Co at the Cu Σ3 (111)[1-10] symmetric tilt GB (fcc), most stable site, one solute atom per 0.66 nm² by r2SCAN -> shortest Co–Cu interatomic distance involving the solute 2.53 Å, Bader partial charge of the Co impurity atom 0.19 e, Hirshfeld spin moment of the Co solute 1.84 Bohr magnetons, Voronoi volume of the Co solute 11.5 Å^3